First-principles data

When the reaction [Co(C$_{2}$H$_{4}$NO$_{2}$)(H$_{2}$O)$_{4}$]⁺ + C$_{2}$H$_{4}$NO$_{2}$⁻ ⇌ [Co(C$_{2}$H$_{4}$NO$_{2}$)$_{2}$(H$_{2}$O)$_{2}$] + 2 H$_{2}$O in aqueous solution (ligand, in any protonation state: glycinate) is calculated with ωB97M-V/SMD//B3LYP-D4 with 12 explicit outer waters (remark: this method missed its lab check; the method's mean absolute error on like measurements is 1.8 log units), the log K for binding at 25 °C is 5.4 and the standard Gibbs free energy change for the reaction at 25 °C is -30.7 kJ mol⁻¹.

When the reaction Al(CH3)3(g) → Al(CH3)2* + CH3* (dissociative adsorption) at two bonded surface atoms (bare Ge and bare Ge) on Ge(110) with H termination away from the reaction site (1.36 nm² supercell) is calculated with r²SCAN+rVV10, the zero-point correction to E$_{ads}$ before reaction is 0.01 eV and the ZPE correction to the reaction energy, separated reactants → product is 0.06 eV.

We ran transition-state theory on HSE06-D3(BJ)//r²SCAN+rVV10 on bis(acetylacetonato)dioxomolybdenum adsorbed on amorphous WO$_{3}$ with 4.1 OH/nm² (model of the native oxide on W) (surface cell area 1.46 nm², p = 10 Pa) (remark: not checked against measurements; one patch of a glass that a learned potential made) and found that its log10(equilibrium coverage) of the molecularly adsorbed species at 250 °C, as a fraction of sites and with reactions neglected is -2.0.

When Al/Sc-terminated Al$_{3}$Sc(111) with one Sc atom 4.9 Å below the surface replaced by O (O displaced from the lattice site after relaxation) is calculated with BEEF-vdW on rescaled rev-vdW-DF2 geometries (remark: the same calculation in rev-vdW-DF2 missed its lab check on pure metals), the energy to replace one scandium atom with oxygen, using gaseous H$_{2}$O minus H$_{2}$ as the source and solid scandium as the sink is 1.92 eV.

When an O atom (in C5HF6O2; bonded to C, and to Zn of the surface) of reacted hexafluoroacetylacetone (enol) (split into C5HF6O2 (on In and Zn) and H (on O)) on bare a-InGaZnO$_{4}$ (adsorbed at an areal density of 0.86/nm²) is calculated with r²SCAN ΔSCF on r²SCAN+rVV10 geometries (remark: its lab check passed, but had no case like this; one small patch, and a learned potential made the glass; other products may be lower), the O 1s core-electron binding energy (CEBE) from the adsorbate-free substrate's vacuum level on a scale anchored to one measured line is 538.29 eV, the binding energy offset of the oxygen 1s photoemission peak from the substrate's own peak is 2.25 eV, the initial-state component of the O 1s binding energy shift with respect to the substrate line is 1.60 eV and the relaxation contribution to the O 1s chemical shift with respect to the substrate peak is 0.65 eV.

We ran a collision-limit estimate on r²SCAN-D4//PBE0-D3(BJ) with Lindemann falloff on the gas-phase reaction Co(tmeda)Cl2 → Co(tmeda)Cl + Cl (tmeda: tetramethylethylenediamine) (remark: not checked against measurements) and found that its log10 of the upper-bound first-order rate constant (s⁻¹) at 300 °C under 100 Pa of N$_{2}$ is -20.2.

We ran DFT (r2SCAN) on Ni on Ru's site at the intrinsic stacking fault on (111) in Ru (Fm-3m) (remark: not checked against measurements) and found that its ΔE$_{seg}$ (site adjacent to the fault plane, nearest position, negative = segregation favored) is 0.221 eV and its ΔE$_{seg}$ (most favorable site near the fault, negative = segregation favored) is -0.033 eV.

When Zn at an interstitial site in alpha-quartz SiO$_{2}$ (No. 154) (at the lowest point of the migration energy curve) is calculated with DFT (PBEsol) (remark: a rival form or path lies close; not checked against measurements), the relaxation volume in charge state 0 is 26.5 Å3.

We ran rev-vdW-DF2//r²SCAN+rVV10 on the reaction Hf(PEt3)* + PEt3(g) → Hf(PEt3)2* at a top Hf atom (originally bonded to 4 O and 3 Cl) on HfO$_{2}$($\bar{1}$11) (monoclinic, chlorinated surface, 9.2 Cl/nm²) (1.31 nm² supercell) (remark: not checked against measurements; a state may be metastable; crowded by its periodic images; includes the strain of a crowded layer; may include a rearrangement of the surface) and found that its ΔE of ligand uptake is -1.18 eV.

We ran rev-vdW-DF2 on the reaction of adsorbed N$_{2}$H$_{4}$ with adsorbed F to give adsorbed NH$_{2}$NH and adsorbed HF on Mo(110) pre-covered with 7.1 F atoms per nm² (supercell area of 1.12 nm²) (remark: this method missed its lab check on clean surfaces' barriers; the layer rearranges into a higher form than its reference, and a lower one may exist; an adsorbed state may be short-lived) and found that its reverse activation energy relative to the separately adsorbed products is 0.28 eV.

We ran a mean-field microkinetic model on optB88-vdW//rev-vdW-DF2 (worse than guessing on published processes) on thermal rhodium ALD on Rh(111) with CpRh(η4-butadiene) pulsed first and HCOOH second (doses: 10 Pa for 2 s then 100 Pa for 10 s, with 5 s purges) (remark: this model missed its lab check; the precursor already loosens a ligand as it lands; the model has no sink for the precursor's carbon, so any that stays limits growth; no growth of Rh, with solid C favoured; that may be false, as this functional puts deposition too far uphill; not yet steady) and found that its net Rh atom uptake per ALD cycle at 100 °C is 0.062 atoms/nm² and its net Rh atom uptake per ALD cycle at 300 °C is 0.0066 atoms/nm².

We ran r²SCAN-D4//ωB97X-D3(BJ) on the gas-phase dissociative electron attachment e⁻ + WCl → W + Cl⁻ (remark: not checked against measurements; a ground state's spin is unsure) and found that its thermochemical onset at 0 K is 0.67 eV.

When Ta$_{3}$B$_{4}$ (No. 71) is calculated with RPBE//rev-vdW-DF2 (remark: not checked against measurements), the enthalpy of formation at 298 K (harmonic approximation) is -0.773 eV per atom.

When MnP-type IrSi (No. 62) is calculated with LAK (remark: not checked against measurements; the lattice has imaginary phonons at 295 K in one or more functionals), the specific Sharvin conductance, (001) plane is 0.308 ×10¹⁵ S/m², the specific Sharvin conductance, (100) plane is 0.183 ×10¹⁵ S/m², the specific Sharvin conductance, (010) plane is 0.685 ×10¹⁵ S/m², the specific Sharvin conductance, (110) plane is 0.596 ×10¹⁵ S/m², the specific Sharvin conductance, (101) plane is 0.236 ×10¹⁵ S/m² and the specific Sharvin conductance, (011) plane is 0.633 ×10¹⁵ S/m².

When the reaction O-H* + Ru(EtCp)(NC4H4) → O-Ru(EtCp)* + pyrrole (Ru(EtCp)(NC4H4) = (ethylcyclopentadienyl)(pyrrolyl)ruthenium) on β-Si$_{3}$N$_{4}$(0001) surface terminated with 6.0 OH nm⁻² and 6.0 NH nm⁻² (surface cell area 1.50 nm², p = 10 Pa) is calculated with transition-state theory on r²SCAN+rVV10 (remark: not checked against measurements; the slab has a lower form), the E$_{a}$ for desorption of the gaseous product (Arrhenius, 250 °C) is 1.06 eV, the log10 of the attempt frequency for desorption of the volatile product in s⁻¹ at 250 °C is 17.6 and the log10 of the rate coefficient for desorption of the gaseous product in s⁻¹ at 250 °C is 7.4.

When an In atom (with a share of the trapped electrons; neighbours O at 2.10, 2.17, 2.24, 2.37 and 2.49 Å; nearest metal In at 3.07 Å; 1.82 Å from the defect) at an O vacancy holding one H (charge -1; as H on metal; the missing O was bonded to 2 In and 1 Zn; nearest metals In at 1.6 Å, In at 1.8 Å, Zn at 2.3 Å, In at 3.2 Å and In at 3.3 Å) in In-Zn-O in the amorphous phase (In:Zn at. ratio 1:1) is calculated with DFT (r2SCAN) (remark: a learned potential made the glass; the structure isn't a minimum in HSE06; it may ionize in a larger cell; metals trap two of the electrons, and in HSE06 such forms are almost never as stable as charge +1), the defect-induced increase in the s-electron population of the atom's sphere is 0.06.

When the gas-phase reaction AlH2F → AlHF + H is calculated with ωB97M-V//PBE0-D3(BJ) (remark: not checked against measurements), the enthalpy of reaction at 298 K is 358.6 kJ mol⁻¹.

When polar orthorhombic (Pca21) HfO2 with Ba on 3.12% of the cation sites and compensating vacancies on 1.56% of the O sites ((111) film at -3% biaxial strain, one quasi-random Hf31BaO63 cell, single domain, axis 1 the long one and 3 along the polarization as counted from fluorite) is calculated with DFT (r2SCAN) (remark: not checked against measurements), the piezoelectric coefficient e$_{33}$ is -2.03 C/m², the piezoelectric coefficient e$_{31}$ is -1.36 C/m², the piezoelectric coefficient e$_{32}$ is -1.93 C/m², the piezoelectric coefficient e$_{15}$ is -0.16 C/m² and the piezoelectric coefficient e$_{24}$ is 0.68 C/m².

When wurtzite Ga$_{0.75}$Sc$_{0.25}$N containing 2.08 at.% lanthanum relative to total cations (cell and ions relaxed to zero stress, single Ga$_{35}$Sc$_{12}$LaN$_{48}$ SQS cell) is calculated with DFT (PBEsol) (remark: not checked against measurements), the static dielectric tensor component ε$_{11}$ = ε$_{22}$ at constant strain (3 ∥ c) is 11.42 and the static dielectric constant parallel to c at constant strain, ε$_{∥}$^S is 13.87.

When the polar AbA BcB configuration of parallel bilayer WS$_{2}$ (in-plane lattice strained +4% along both axes, site letters run upward, cations lowercase and anions uppercase) is calculated with DFT-LDA (remark: not checked against measurements), the spacing of the atomic planes bounding the van der Waals gap is 2.871 angstrom, the potential step ΔV (upper minus lower vacuum) is -98.2 mV, the ω$_{shear}$ (rigid layers) is 20.4 cm^-1, the layer-breathing mode (LBM) frequency for rigid layers is 31.4 cm^-1, the VB splitting at K (top two bands) is 112 meV and the site-averaged interlayer electrostatic potential difference φ$_{upper}$ − φ$_{lower}$ is -98.4 mV.

We ran DFT-LDA on Hf$_{0.5}$Zr$_{0.5}$O$_{2}$:Sc (Pca2₁, 12.5% cation-site substitution, 3.12% of O sites vacant for charge balance) (ε$_{biax}$ = -2%, (001) film, one Hf$_{14}$Zr$_{14}$Sc$_{4}$O$_{62}$ SQS, monodomain, axes: 1 long, 3 along P (P = 0 in fluorite)) (remark: not checked against measurements; the polar phase is strongly distorted) and found that its piezoelectric coefficient e$_{31}$ is 2.57 C/m², its piezoelectric coefficient e$_{32}$ is -1.11 C/m², its piezoelectric coefficient e$_{15}$ is 0.58 C/m² and its piezoelectric coefficient e$_{24}$ is 1.27 C/m².

When an O atom (bonded to 2 In and 2 Ga; 2.95 Å from the defect) at interstitial H (charge -1; as H on metal; nearest metals Zn at 1.7 Å, Ga at 1.9 Å, Ga at 2.5 Å, Ga at 2.8 Å and Zn at 3.1 Å) in amorphous indium gallium zinc oxide with an atomic ratio of In:Ga:Zn = 1:2:1 is calculated with DFT (r2SCAN) (remark: not checked against measurements; a learned potential made the glass; usually not the lowest form at this charge; includes a lasting rearrangement of the glass; without the cell's charged background, about 0.2 eV higher per unit of positive charge; with the core hole its sign may differ), the O 1s BE shift (initial state only) vs. mean O BE of the defect-free film is 0.00 eV and the O 1s binding energy shift without final-state effects, relative to the same atom in the absence of the defect is 0.00 eV.

When the cleavage of the Si–O bond by NH$_{3}$ in water for the SiF$_{3}$-OSiH$_{3}$ cluster model of SiO$_{2}$ (3 extra explicit H2O, [etchant] = 1 M, associative pathway) is calculated with LC-ωPBE-D3(BJ)/SMD//B3LYP-D4 (remark: this method missed its lab check), the ΔG‡ at 25 °C (maximum rise in G from the reactants or any prior on- or off-path minimum) is 80.0 kJ mol⁻¹ and the log₁₀(k$_{TST}$/s⁻¹) per bond (25 °C, [etchant] = 1 M) is -1.2.

We ran harmonic transition-state theory on r²SCAN+rVV10//rev-vdW-DF2 on C$_{2}$H$_{6}$* dissociation to C$_{2}$H$_{5}$* + H* at the (111) surface of nickel (remark: the same calculation in rev-vdW-DF2 missed its lab check on barriers) and found that its log10(k$_{f}$/s⁻¹) at 200 °C is 4.5, its log10(k$_{f}$/s⁻¹) at 300 °C is 5.7, its log10(k$_{f}$/s⁻¹) at 400 °C is 6.5, its 300 °C reverse rate constant per site at unit coverages, log10(k/s⁻¹) is 6.1 and its log10 of the reaction probability per incident gas molecule at 300 °C is -5.8.